Relaxed structures from a DFT study of the ligand transfer F* + Ga(CH3)3 → CH3* + GaF(CH3)2, which hands CH3 to a top Hf atom (originally bonded to 5 F and 1 O) on amorphous HfO2 with 6.7 F per nm²

They can include metastable forms and reference structures, such as a clean host or a free molecule. Learned potentials proposed many of the starting structures, and made any amorphous part.

A slab (3 C, 8 F, 1 Ga, 15 H, 28 Hf and 55 O atoms), relaxed in r2SCAN+rVV10 with the first 49 atoms held:
110
Lattice="11.0452 0 0 -0.3012 10.8186 0 0 0 27.5" pbc="T T F"
H 3.936 6.808 6
O 4.147 7.473 6.655
H 0.503 1.544 7.021
H 2.618 3.776 7.005
O 1.034 0.885 7.479
O 1.971 3.436 7.627
H 6.892 8.544 7.691
O 1.544 9.102 7.869
O 9.528 8.735 8.066
Hf 3.057 7.979 8.209
H 4.377 10.627 8.22
O 2.018 6.307 8.3
O 4.565 9.685 8.312
O 6.901 8.257 8.61
Hf -0.088 9.996 8.559
O 10.165 4.413 8.75
Hf 2.333 1.742 8.914
O 4.261 1.958 8.916
Hf 1.026 4.792 8.981
H 6.879 6.044 8.958
O 9.872 0.572 9.287
O 6.962 5.309 9.578
O 7.571 2.533 9.751
Hf 8.725 8.243 9.782
O 1.72 0.124 9.932
Hf 5.617 9.168 10.042
O 1.548 3.061 10.13
Hf 8.717 4.309 10.109
O 3.958 7.954 10.117
Hf 5.618 2.347 10.356
O 9.403 6.454 10.389
O 10.53 9.066 10.431
O 5.564 0.263 10.567
Hf 8.797 1.012 10.78
O 7.66 9.826 10.836
O 0.983 5.385 10.872
O 5.046 4.194 10.951
O 6.887 7.56 10.973
O 9.74 2.813 11.215
Hf 6.206 5.764 11.69
O 1.466 8.172 11.661
Hf 0.733 10.249 11.7
Hf -0.152 6.857 11.828
Hf 0.517 3.438 11.92
O 7.726 4.499 11.956
O 4.279 2.079 12.061
O 6.846 1.814 12.203
Hf 3.387 7.977 12.179
O 5.192 9.052 12.168
O 9.961 0.187 12.26
O 0.993 1.501 12.348
O 4.183 6.15 12.358
O 10.29 5.044 12.611
O 2.794 10.206 12.597
Hf 5.145 0.31 12.67
Hf 7.385 8.712 12.734
Hf 4.029 3.966 12.799
O 9.413 8.126 12.797
O 2.045 4.124 13.179
O 6.871 6.84 13.386
O 6.67 10.442 13.526
Hf 7.382 3.168 13.622
O 5.773 4.38 13.64
O 0.432 9.9 13.713
O 0.391 6.862 13.925
Hf 10.758 1.08 13.988
O -0.033 3.157 14.24
O 2.962 8.104 14.228
O 8.826 1.798 14.31
O 3.784 2.785 14.541
O 4.437 0.173 14.623
Hf 10.279 5.13 14.593
Hf 10.137 8.613 14.748
Hf 2.221 10.113 14.737
O 8.289 4.746 14.771
O 7.905 8.685 14.889
O 1.554 1.196 15.031
O 6.449 1.861 15.121
Hf 1.911 3.338 15.12
Hf 7.883 0.187 15.177
Hf 7.499 6.63 15.249
O 9.588 10.522 15.331
O 3.29 5.25 15.374
Hf 1.88 6.867 15.391
O 9.491 6.829 15.615
F 5.457 7.188 15.662
O 0.827 5.037 15.84
O 0.947 8.636 15.853
Hf 4.635 1.71 15.953
F 5.24 3.736 16.565
F 2.972 10.759 16.691
Hf 4.61 5.638 16.767
F 2.852 2.718 16.87
F 6.809 10.7 16.926
F 6.763 5.747 16.977
F 3.111 7.133 17.056
H 5.126 8.804 17.543
H 6.099 1.778 17.832
C 5.192 1.571 18.422
H 4.668 2.505 18.629
F 4.187 5.284 18.584
C 4.878 9.043 18.578
Ga 3.779 10.662 18.619
H 4.364 8.2 19.04
H 5.817 9.227 19.103
H 1.992 1.128 19.28
H 5.677 1.299 19.37
H 1.438 10.203 19.485
C 2.451 0.2 19.623
H 2.653 0.291 20.692

A slab (3 C, 8 F, 1 Ga, 15 H, 28 Hf and 55 O atoms), relaxed in r2SCAN+rVV10 with the first 49 atoms held:
110
Lattice="11.0452 0 0 -0.3012 10.8186 0 0 0 27.5" pbc="T T F"
H 3.936 6.808 6
O 4.147 7.473 6.655
H 0.503 1.544 7.021
H 2.618 3.776 7.005
O 1.034 0.885 7.479
O 1.971 3.436 7.627
H 6.892 8.544 7.691
O 1.544 9.102 7.869
O 9.528 8.735 8.066
Hf 3.057 7.979 8.209
H 4.377 10.627 8.22
O 2.018 6.307 8.3
O 4.565 9.685 8.312
O 6.901 8.257 8.61
Hf -0.088 9.996 8.559
O 10.165 4.413 8.75
Hf 2.333 1.742 8.914
O 4.261 1.958 8.916
Hf 1.026 4.792 8.981
H 6.879 6.044 8.958
O 9.872 0.572 9.287
O 6.962 5.309 9.578
O 7.571 2.533 9.751
Hf 8.725 8.243 9.782
O 1.72 0.124 9.932
Hf 5.617 9.168 10.042
O 1.548 3.061 10.13
Hf 8.717 4.309 10.109
O 3.958 7.954 10.117
Hf 5.618 2.347 10.356
O 9.403 6.454 10.389
O 10.53 9.066 10.431
O 5.564 0.263 10.567
Hf 8.797 1.012 10.78
O 7.66 9.826 10.836
O 0.983 5.385 10.872
O 5.046 4.194 10.951
O 6.887 7.56 10.973
O 9.74 2.813 11.215
Hf 6.206 5.764 11.69
O 1.466 8.172 11.661
Hf 0.733 10.249 11.7
Hf -0.152 6.857 11.828
Hf 0.517 3.438 11.92
O 7.726 4.499 11.956
O 4.279 2.079 12.061
O 6.846 1.814 12.203
Hf 3.387 7.977 12.179
O 5.192 9.052 12.168
O 9.962 0.186 12.26
O 0.993 1.502 12.349
O 4.184 6.151 12.359
O 10.29 5.044 12.611
O 2.793 10.206 12.597
Hf 5.146 0.311 12.669
Hf 7.385 8.712 12.734
Hf 4.029 3.966 12.8
O 9.413 8.126 12.797
O 2.044 4.124 13.179
O 6.87 6.84 13.387
O 6.671 10.443 13.525
Hf 7.382 3.168 13.622
O 5.773 4.38 13.639
O 0.432 9.9 13.713
O 0.391 6.863 13.925
Hf 10.758 1.08 13.989
O -0.033 3.157 14.241
O 2.962 8.104 14.229
O 8.826 1.797 14.309
O 3.784 2.785 14.54
O 4.437 0.173 14.622
Hf 10.279 5.13 14.593
Hf 10.137 8.613 14.748
Hf 2.222 10.114 14.736
O 8.289 4.746 14.77
O 7.906 8.686 14.889
O 1.554 1.195 15.033
O 6.45 1.86 15.12
Hf 1.911 3.338 15.12
Hf 7.882 0.186 15.177
Hf 7.5 6.631 15.249
O 9.588 10.522 15.332
O 3.29 5.252 15.371
Hf 1.88 6.867 15.391
O 9.491 6.829 15.615
F 5.459 7.194 15.669
O 0.828 5.038 15.841
O 0.948 8.637 15.853
Hf 4.636 1.71 15.953
F 5.24 3.738 16.558
F 2.976 10.763 16.692
Hf 4.611 5.639 16.765
F 2.853 2.719 16.87
F 6.796 10.693 16.92
F 6.765 5.745 16.976
F 3.112 7.132 17.056
H 5.093 8.825 17.578
H 6.106 1.789 17.819
C 5.203 1.588 18.416
H 4.696 2.529 18.637
F 4.192 5.283 18.583
C 4.835 9.068 18.61
Ga 3.758 10.7 18.634
H 1.686 0.674 18.936
H 4.309 8.23 19.067
H 5.77 9.243 19.146
H 5.695 1.297 19.355
C 2.445 0.316 19.635
H 1.744 10.273 20.169
H 2.635 1.114 20.356

A slab (3 C, 8 F, 1 Ga, 15 H, 28 Hf and 55 O atoms), relaxed in r2SCAN+rVV10 with the first 49 atoms held:
110
Lattice="11.0452 0 0 -0.3012 10.8186 0 0 0 27.5" pbc="T T F"
H 3.936 6.808 6
O 4.147 7.473 6.655
H 0.503 1.544 7.021
H 2.618 3.776 7.005
O 1.034 0.885 7.479
O 1.971 3.436 7.627
H 6.892 8.544 7.691
O 1.544 9.102 7.869
O 9.528 8.735 8.066
Hf 3.057 7.979 8.209
H 4.377 10.627 8.22
O 2.018 6.307 8.3
O 4.565 9.685 8.312
O 6.901 8.257 8.61
Hf -0.088 9.996 8.559
O 10.165 4.413 8.75
Hf 2.333 1.742 8.914
O 4.261 1.958 8.916
Hf 1.026 4.792 8.981
H 6.879 6.044 8.958
O 9.872 0.572 9.287
O 6.962 5.309 9.578
O 7.571 2.533 9.751
Hf 8.725 8.243 9.782
O 1.72 0.124 9.932
Hf 5.617 9.168 10.042
O 1.548 3.061 10.13
Hf 8.717 4.309 10.109
O 3.958 7.954 10.117
Hf 5.618 2.347 10.356
O 9.403 6.454 10.389
O 10.53 9.066 10.431
O 5.564 0.263 10.567
Hf 8.797 1.012 10.78
O 7.66 9.826 10.836
O 0.983 5.385 10.872
O 5.046 4.194 10.951
O 6.887 7.56 10.973
O 9.74 2.813 11.215
Hf 6.206 5.764 11.69
O 1.466 8.172 11.661
Hf 0.733 10.249 11.7
Hf -0.152 6.857 11.828
Hf 0.517 3.438 11.92
O 7.726 4.499 11.956
O 4.279 2.079 12.061
O 6.846 1.814 12.203
Hf 3.387 7.977 12.179
O 5.192 9.052 12.168
O 9.945 0.185 12.268
O 0.974 1.492 12.347
O 4.184 6.143 12.363
Hf 5.164 0.32 12.65
O 10.294 5.046 12.603
O 2.772 10.194 12.585
Hf 7.388 8.705 12.747
Hf 4.043 3.957 12.824
O 9.401 8.117 12.821
O 2.058 4.092 13.182
O 6.855 6.835 13.389
O 6.707 10.46 13.523
Hf 7.399 3.179 13.603
O 5.781 4.39 13.668
O 0.415 9.891 13.728
O 0.402 6.859 13.931
Hf 10.735 1.059 13.998
O -0.046 3.146 14.216
O 2.978 8.085 14.234
O 8.8 1.774 14.334
O 4.455 0.107 14.554
O 3.791 2.725 14.58
Hf 10.298 5.134 14.587
O 8.317 4.733 14.738
Hf 10.129 8.605 14.77
Hf 2.227 10.111 14.752
O 7.853 8.658 14.925
O 1.547 1.176 15.01
O 6.413 1.91 14.985
Hf 1.894 3.302 15.119
Hf 7.798 0.228 15.193
Hf 7.491 6.592 15.24
O 9.512 10.497 15.334
O 3.316 5.165 15.373
Hf 1.915 6.85 15.406
O 9.483 6.815 15.619
O 0.849 5.027 15.82
F 5.49 7.125 15.796
Hf 4.663 1.595 15.916
O 0.963 8.613 15.862
F 3.349 0.059 16.646
F 6.428 0.167 16.724
H 10.55 2.598 16.817
F 5.164 3.485 16.836
Hf 4.646 5.492 16.781
F 2.762 2.722 16.934
F 6.774 5.49 16.864
F 3.175 7.033 17.06
H 10.968 0.932 17.293
C 10.817 1.946 17.66
H 9.94 1.95 18.319
H 0.642 5.096 18.477
F 4.367 5.35 18.647
Ga 1.302 2.618 18.742
H 2.561 0.417 19.114
C 1.199 4.52 19.218
H 2.175 4.978 19.37
C 2.453 1.343 19.678
H 3.443 1.773 19.85
H 0.658 4.597 20.167
H 2.04 1.093 20.659

A slab (1 C, 7 F, 9 H, 28 Hf and 55 O atoms), relaxed in r2SCAN+rVV10 with the first 49 atoms held:
100
Lattice="11.0452 0 0 -0.3012 10.8186 0 0 0 27.5" pbc="T T F"
H 3.936 6.808 6
O 4.147 7.473 6.655
H 0.503 1.544 7.021
H 2.618 3.776 7.005
O 1.034 0.885 7.479
O 1.971 3.436 7.627
H 6.892 8.544 7.691
O 1.544 9.102 7.869
O 9.528 8.735 8.066
Hf 3.057 7.979 8.209
H 4.377 10.627 8.22
O 2.018 6.307 8.3
O 4.565 9.685 8.312
O 6.901 8.257 8.61
Hf -0.088 9.996 8.559
O 10.165 4.413 8.75
Hf 2.333 1.742 8.914
O 4.261 1.958 8.916
Hf 1.026 4.792 8.981
H 6.879 6.044 8.958
O 9.872 0.572 9.287
O 6.962 5.309 9.578
O 7.571 2.533 9.751
Hf 8.725 8.243 9.782
O 1.72 0.124 9.932
Hf 5.617 9.168 10.042
O 1.548 3.061 10.13
Hf 8.717 4.309 10.109
O 3.958 7.954 10.117
Hf 5.618 2.347 10.356
O 9.403 6.454 10.389
O 10.53 9.066 10.431
O 5.564 0.263 10.567
Hf 8.797 1.012 10.78
O 7.66 9.826 10.836
O 0.983 5.385 10.872
O 5.046 4.194 10.951
O 6.887 7.56 10.973
O 9.74 2.813 11.215
Hf 6.206 5.764 11.69
O 1.466 8.172 11.661
Hf 0.733 10.249 11.7
Hf -0.152 6.857 11.828
Hf 0.517 3.438 11.92
O 7.726 4.499 11.956
O 4.279 2.079 12.061
O 6.846 1.814 12.203
Hf 3.387 7.977 12.179
O 5.192 9.052 12.168
O 9.953 0.176 12.25
O 0.982 1.496 12.364
O 4.15 6.14 12.374
O 10.309 5.046 12.615
O 2.775 10.194 12.582
Hf 5.177 0.324 12.651
Hf 4.03 3.953 12.777
O 9.397 8.128 12.806
Hf 7.379 8.678 12.768
O 2.052 4.09 13.209
O 6.875 6.813 13.379
Hf 7.392 3.204 13.606
O 5.773 4.405 13.594
O 6.672 10.437 13.571
O 0.41 9.89 13.738
O 0.39 6.895 13.927
Hf 10.687 1.032 13.978
O -0.083 3.117 14.23
O 8.775 1.757 14.307
O 2.983 8.145 14.262
O 4.377 0.331 14.512
Hf 10.362 5.146 14.591
O 3.811 2.98 14.658
O 8.368 4.71 14.722
Hf 2.254 10.154 14.733
Hf 10.092 8.594 14.767
O 7.878 8.611 14.922
O 1.486 1.149 15.041
O 6.419 1.971 15.002
Hf 1.854 3.169 15.114
Hf 7.756 0.267 15.212
Hf 7.498 6.532 15.268
O 9.474 10.512 15.349
Hf 1.896 6.987 15.491
O 9.534 6.792 15.64
O 1.046 4.998 15.704
F 5.567 6.911 15.748
O 0.948 8.669 15.925
Hf 4.67 1.726 16.002
F 3.398 0.062 16.625
F 6.35 0.233 16.725
O 3.252 6.324 16.717
F 2.817 2.637 16.87
F 5.297 3.461 16.98
F 7.022 5.493 17.004
Hf 4.905 5.651 17.496
H 6.081 8.122 18.207
C 5.575 7.324 18.76
F 4.206 4.791 19.036
H 4.721 7.773 19.277
H 6.261 6.959 19.532

A molecule (2 C, 1 F, 1 Ga and 6 H atoms), relaxed in r2SCAN+rVV10:
10
pbc="F F F"
F 1.083 -1.656 -1.027
Ga 0.223 -0.35 -0.197
C 1.453 0.991 0.467
H 1.881 1.531 -0.38
H 0.975 1.708 1.132
H 2.275 0.502 0.991
C -1.692 -0.634 -0.226
H -2.076 -0.367 -1.213
H -1.906 -1.69 -0.064
H -2.215 -0.037 0.519

A slab (3 C, 8 F, 1 Ga, 15 H, 28 Hf and 55 O atoms), relaxed in r2SCAN+rVV10 with the first 49 atoms held:
110
Lattice="11.0452 0 0 -0.3012 10.8186 0 0 0 30" pbc="T T F"
H 3.936 6.808 6
O 4.147 7.473 6.655
H 0.503 1.544 7.021
H 2.618 3.776 7.005
O 1.034 0.885 7.479
O 1.971 3.436 7.627
H 6.892 8.544 7.691
O 1.544 9.102 7.87
O 9.528 8.735 8.066
Hf 3.057 7.979 8.209
H 4.377 10.627 8.22
O 2.018 6.307 8.3
O 4.565 9.685 8.312
O 6.901 8.257 8.61
Hf -0.088 9.996 8.559
O 10.165 4.413 8.75
Hf 2.333 1.742 8.914
O 4.261 1.958 8.916
Hf 1.026 4.792 8.981
H 6.879 6.044 8.958
O 9.872 0.572 9.287
O 6.962 5.309 9.578
O 7.571 2.533 9.751
Hf 8.725 8.243 9.782
O 1.72 0.124 9.932
Hf 5.617 9.168 10.042
O 1.548 3.061 10.13
Hf 8.717 4.309 10.109
O 3.958 7.954 10.117
Hf 5.618 2.347 10.356
O 9.403 6.454 10.389
O 10.53 9.066 10.431
O 5.564 0.263 10.567
Hf 8.797 1.012 10.78
O 7.66 9.826 10.836
O 0.983 5.385 10.872
O 5.046 4.194 10.951
O 6.887 7.56 10.973
O 9.74 2.813 11.216
Hf 6.206 5.764 11.69
O 1.466 8.172 11.661
Hf 0.733 10.249 11.7
Hf -0.152 6.857 11.828
Hf 0.517 3.438 11.92
O 7.726 4.499 11.956
O 4.279 2.079 12.061
O 6.846 1.814 12.203
Hf 3.387 7.977 12.179
O 5.192 9.052 12.168
O 9.961 0.187 12.26
O 0.993 1.501 12.348
O 4.184 6.15 12.359
O 10.29 5.044 12.611
O 2.794 10.206 12.597
Hf 5.145 0.31 12.67
Hf 7.385 8.712 12.734
Hf 4.029 3.966 12.799
O 9.413 8.125 12.797
O 2.045 4.124 13.179
O 6.871 6.84 13.386
O 6.67 10.442 13.526
Hf 7.382 3.168 13.622
O 5.773 4.38 13.64
O 0.432 9.9 13.713
O 0.391 6.862 13.925
Hf 10.758 1.08 13.988
O -0.033 3.157 14.24
O 2.962 8.104 14.228
O 8.826 1.798 14.31
O 3.785 2.785 14.541
O 4.437 0.173 14.623
Hf 10.279 5.13 14.593
Hf 10.137 8.613 14.748
Hf 2.221 10.113 14.737
O 8.289 4.746 14.771
O 7.905 8.685 14.889
O 1.554 1.196 15.031
O 6.449 1.861 15.121
Hf 1.911 3.338 15.12
Hf 7.883 0.187 15.177
Hf 7.499 6.63 15.249
O 9.588 10.522 15.331
O 3.29 5.25 15.374
Hf 1.88 6.867 15.391
O 9.491 6.829 15.615
F 5.457 7.188 15.662
O 0.827 5.037 15.84
O 0.948 8.636 15.853
Hf 4.635 1.71 15.953
F 5.24 3.736 16.565
F 2.972 10.759 16.69
Hf 4.61 5.638 16.767
F 2.852 2.718 16.87
F 6.809 10.7 16.926
F 6.763 5.747 16.977
F 3.111 7.133 17.055
H 5.127 8.803 17.542
H 6.099 1.778 17.832
C 5.192 1.57 18.421
H 4.669 2.505 18.629
F 4.187 5.284 18.584
C 4.879 9.042 18.578
Ga 3.78 10.661 18.619
H 4.365 8.2 19.04
H 5.817 9.226 19.103
H 1.993 1.128 19.28
H 5.677 1.299 19.37
H 1.438 10.203 19.484
C 2.452 0.2 19.623
H 2.654 0.29 20.692

A slab (3 C, 8 F, 1 Ga, 15 H, 28 Hf and 55 O atoms), relaxed in r2SCAN+rVV10 with the first 49 atoms held:
110
Lattice="11.0452 0 0 -0.3012 10.8186 0 0 0 30" pbc="T T F"
H 3.936 6.808 6
O 4.147 7.473 6.655
H 0.503 1.544 7.021
H 2.618 3.776 7.005
O 1.034 0.885 7.479
O 1.971 3.436 7.627
H 6.892 8.544 7.691
O 1.544 9.102 7.87
O 9.528 8.735 8.066
Hf 3.057 7.979 8.209
H 4.377 10.627 8.22
O 2.018 6.307 8.3
O 4.565 9.685 8.312
O 6.901 8.257 8.61
Hf -0.088 9.996 8.559
O 10.165 4.413 8.75
Hf 2.333 1.742 8.914
O 4.261 1.958 8.916
Hf 1.026 4.792 8.981
H 6.879 6.044 8.958
O 9.872 0.572 9.287
O 6.962 5.309 9.578
O 7.571 2.533 9.751
Hf 8.725 8.243 9.782
O 1.72 0.124 9.932
Hf 5.617 9.168 10.042
O 1.548 3.061 10.13
Hf 8.717 4.309 10.109
O 3.958 7.954 10.117
Hf 5.618 2.347 10.356
O 9.403 6.454 10.389
O 10.53 9.066 10.431
O 5.564 0.263 10.567
Hf 8.797 1.012 10.78
O 7.66 9.826 10.836
O 0.983 5.385 10.872
O 5.046 4.194 10.951
O 6.887 7.56 10.973
O 9.74 2.813 11.216
Hf 6.206 5.764 11.69
O 1.466 8.172 11.661
Hf 0.733 10.249 11.7
Hf -0.152 6.857 11.828
Hf 0.517 3.438 11.92
O 7.726 4.499 11.956
O 4.279 2.079 12.061
O 6.846 1.814 12.203
Hf 3.387 7.977 12.179
O 5.192 9.052 12.168
O 9.962 0.186 12.26
O 0.993 1.502 12.349
O 4.184 6.151 12.359
O 10.29 5.044 12.611
O 2.793 10.206 12.597
Hf 5.146 0.311 12.669
Hf 7.385 8.712 12.734
Hf 4.029 3.966 12.8
O 9.413 8.125 12.797
O 2.044 4.124 13.179
O 6.87 6.84 13.387
O 6.671 10.443 13.525
Hf 7.382 3.168 13.622
O 5.773 4.38 13.639
O 0.432 9.9 13.713
O 0.391 6.863 13.925
Hf 10.758 1.08 13.989
O -0.033 3.157 14.241
O 2.963 8.104 14.229
O 8.826 1.797 14.309
O 3.784 2.785 14.541
O 4.437 0.173 14.622
Hf 10.279 5.13 14.593
Hf 10.137 8.613 14.748
Hf 2.222 10.114 14.736
O 8.289 4.746 14.77
O 7.906 8.686 14.889
O 1.554 1.195 15.033
O 6.45 1.86 15.12
Hf 1.911 3.338 15.12
Hf 7.882 0.186 15.177
Hf 7.5 6.631 15.249
O 9.588 10.522 15.332
O 3.29 5.251 15.371
Hf 1.88 6.867 15.391
O 9.491 6.829 15.615
F 5.459 7.194 15.669
O 0.828 5.038 15.841
O 0.948 8.637 15.853
Hf 4.636 1.71 15.953
F 5.24 3.738 16.558
F 2.976 10.763 16.692
Hf 4.611 5.639 16.765
F 2.853 2.719 16.87
F 6.796 10.693 16.92
F 6.765 5.744 16.976
F 3.112 7.132 17.056
H 5.094 8.824 17.578
H 6.106 1.789 17.82
C 5.202 1.588 18.416
H 4.695 2.528 18.638
F 4.192 5.283 18.583
C 4.836 9.067 18.61
Ga 3.757 10.699 18.634
H 1.686 0.672 18.935
H 4.31 8.23 19.067
H 5.77 9.243 19.147
H 5.694 1.297 19.355
C 2.444 0.314 19.635
H 1.743 10.27 20.168
H 2.633 1.111 20.356

A slab (3 C, 8 F, 1 Ga, 15 H, 28 Hf and 55 O atoms), relaxed in r2SCAN+rVV10 with the first 49 atoms held:
110
Lattice="11.0452 0 0 -0.3012 10.8186 0 0 0 30" pbc="T T F"
H 3.936 6.808 6
O 4.147 7.473 6.655
H 0.503 1.544 7.021
H 2.618 3.776 7.005
O 1.034 0.885 7.479
O 1.971 3.436 7.627
H 6.892 8.544 7.691
O 1.544 9.102 7.87
O 9.528 8.735 8.066
Hf 3.057 7.979 8.209
H 4.377 10.627 8.22
O 2.018 6.307 8.3
O 4.565 9.685 8.312
O 6.901 8.257 8.61
Hf -0.088 9.996 8.559
O 10.165 4.413 8.75
Hf 2.333 1.742 8.914
O 4.261 1.958 8.916
Hf 1.026 4.792 8.981
H 6.879 6.044 8.958
O 9.872 0.572 9.287
O 6.962 5.309 9.578
O 7.571 2.533 9.751
Hf 8.725 8.243 9.782
O 1.72 0.124 9.932
Hf 5.617 9.168 10.042
O 1.548 3.061 10.13
Hf 8.717 4.309 10.109
O 3.958 7.954 10.117
Hf 5.618 2.347 10.356
O 9.403 6.454 10.389
O 10.53 9.066 10.431
O 5.564 0.263 10.567
Hf 8.797 1.012 10.78
O 7.66 9.826 10.836
O 0.983 5.385 10.872
O 5.046 4.194 10.951
O 6.887 7.56 10.973
O 9.74 2.813 11.216
Hf 6.206 5.764 11.69
O 1.466 8.172 11.661
Hf 0.733 10.249 11.7
Hf -0.152 6.857 11.828
Hf 0.517 3.438 11.92
O 7.726 4.499 11.956
O 4.279 2.079 12.061
O 6.846 1.814 12.203
Hf 3.387 7.977 12.179
O 5.192 9.052 12.168
O 9.946 0.185 12.267
O 0.975 1.493 12.347
O 4.183 6.142 12.363
Hf 5.163 0.32 12.65
O 10.294 5.046 12.604
O 2.772 10.193 12.585
Hf 7.388 8.705 12.747
Hf 4.042 3.957 12.823
O 9.402 8.117 12.82
O 2.058 4.093 13.186
O 6.855 6.836 13.389
O 6.707 10.46 13.522
Hf 7.398 3.179 13.604
O 5.78 4.39 13.667
O 0.415 9.891 13.729
O 0.402 6.858 13.931
Hf 10.735 1.06 13.998
O -0.044 3.146 14.217
O 2.979 8.084 14.233
O 8.8 1.775 14.334
O 4.454 0.11 14.553
O 3.79 2.727 14.578
Hf 10.298 5.134 14.588
O 8.316 4.734 14.74
Hf 10.129 8.606 14.77
Hf 2.227 10.111 14.752
O 7.854 8.66 14.924
O 1.547 1.176 15.01
O 6.414 1.911 14.987
Hf 1.895 3.303 15.12
Hf 7.798 0.229 15.193
Hf 7.49 6.594 15.241
O 9.512 10.499 15.335
O 3.313 5.163 15.381
Hf 1.915 6.85 15.405
O 9.482 6.816 15.619
O 0.847 5.027 15.822
F 5.488 7.124 15.794
Hf 4.661 1.595 15.916
O 0.962 8.613 15.861
F 3.351 0.051 16.643
F 6.429 0.161 16.722
H 10.575 2.651 16.841
F 5.169 3.489 16.834
Hf 4.646 5.495 16.786
F 2.779 2.7 16.931
F 6.776 5.498 16.87
F 3.173 7.037 17.06
H 10.948 0.961 17.267
C 10.834 1.97 17.662
H 9.968 1.983 18.334
H 1.061 5.096 18.45
F 4.363 5.352 18.65
Ga 1.356 2.554 18.744
H 2.456 0.258 19.128
C 1.326 4.44 19.282
C 2.464 1.217 19.645
H 3.497 1.571 19.716
H 2.263 4.782 19.717
H 0.542 4.558 20.038
H 2.117 1.058 20.669

A slab (3 C, 8 F, 1 Ga, 15 H, 28 Hf and 55 O atoms), relaxed in r2SCAN+rVV10 with the first 49 atoms held:
110
Lattice="11.0452 0 0 -0.3012 10.8186 0 0 0 30" pbc="T T F"
H 3.936 6.808 6
O 4.147 7.473 6.655
H 0.503 1.544 7.021
H 2.618 3.776 7.005
O 1.034 0.885 7.479
O 1.971 3.436 7.627
H 6.892 8.544 7.691
O 1.544 9.102 7.87
O 9.528 8.735 8.066
Hf 3.057 7.979 8.209
H 4.377 10.627 8.22
O 2.018 6.307 8.3
O 4.565 9.685 8.312
O 6.901 8.257 8.61
Hf -0.088 9.996 8.559
O 10.165 4.413 8.75
Hf 2.333 1.742 8.914
O 4.261 1.958 8.916
Hf 1.026 4.792 8.981
H 6.879 6.044 8.958
O 9.872 0.572 9.287
O 6.962 5.309 9.578
O 7.571 2.533 9.751
Hf 8.725 8.243 9.782
O 1.72 0.124 9.932
Hf 5.617 9.168 10.042
O 1.548 3.061 10.13
Hf 8.717 4.309 10.109
O 3.958 7.954 10.117
Hf 5.618 2.347 10.356
O 9.403 6.454 10.389
O 10.53 9.066 10.431
O 5.564 0.263 10.567
Hf 8.797 1.012 10.78
O 7.66 9.826 10.836
O 0.983 5.385 10.872
O 5.046 4.194 10.951
O 6.887 7.56 10.973
O 9.74 2.813 11.216
Hf 6.206 5.764 11.69
O 1.466 8.172 11.661
Hf 0.733 10.249 11.7
Hf -0.152 6.857 11.828
Hf 0.517 3.438 11.92
O 7.726 4.499 11.956
O 4.279 2.079 12.061
O 6.846 1.814 12.203
Hf 3.387 7.977 12.179
O 5.192 9.052 12.168
O 9.962 0.186 12.26
O 0.994 1.502 12.349
O 4.184 6.151 12.361
O 10.29 5.044 12.611
O 2.794 10.206 12.598
Hf 5.146 0.31 12.669
Hf 7.385 8.713 12.734
Hf 4.029 3.966 12.798
O 9.412 8.125 12.797
O 2.044 4.125 13.179
O 6.871 6.84 13.387
O 6.67 10.442 13.526
Hf 7.382 3.169 13.621
O 5.773 4.38 13.639
O 0.432 9.9 13.713
O 0.39 6.862 13.925
Hf 10.758 1.08 13.988
O -0.034 3.157 14.24
O 2.962 8.105 14.229
O 8.826 1.798 14.311
O 3.784 2.786 14.54
O 4.437 0.172 14.624
Hf 10.278 5.13 14.592
Hf 10.137 8.613 14.748
Hf 2.221 10.113 14.737
O 8.289 4.745 14.773
O 7.905 8.685 14.89
O 1.554 1.196 15.032
O 6.45 1.862 15.121
Hf 1.911 3.338 15.12
Hf 7.883 0.187 15.177
Hf 7.499 6.63 15.248
O 9.588 10.522 15.332
O 3.289 5.25 15.373
Hf 1.879 6.867 15.39
O 9.491 6.829 15.615
F 5.456 7.19 15.662
O 0.826 5.037 15.841
O 0.947 8.636 15.854
Hf 4.635 1.711 15.951
F 5.24 3.738 16.563
F 2.97 10.76 16.693
Hf 4.61 5.639 16.766
F 2.853 2.719 16.87
F 6.809 10.699 16.924
F 6.764 5.749 16.978
F 3.109 7.132 17.056
H 5.113 8.81 17.535
H 6.1 1.793 17.82
C 5.201 1.574 18.417
H 4.681 2.506 18.644
F 4.189 5.285 18.584
C 4.868 9.046 18.572
Ga 3.778 10.671 18.617
H 4.349 8.205 19.031
H 5.808 9.223 19.097
H 2.011 1.163 19.284
H 5.701 1.286 19.352
H 1.436 10.243 19.511
C 2.461 0.232 19.632
H 2.677 0.333 20.698
